First-principles data

According to HSE06, a pair made of B substituting for C and B substituting for Si (BC–BSi) in 3C-CSi (space group F4̄3m) (3C polytype, charge -1, spin 1/2, about C3v symmetry, nucleus: Si with 3 C at 1.89 to 1.92 Å and 1 B at 1.93 Å, 1.93 Å from the atom with the most spin, mean of 3 alike) (remark: the isotropic part lacks core polarization) has an isotropic ²⁹Si hyperfine coupling a of 11.5 MHz and an axial ²⁹Si hyperfine coupling b (A∥ = a + 2b) of -1.52 MHz.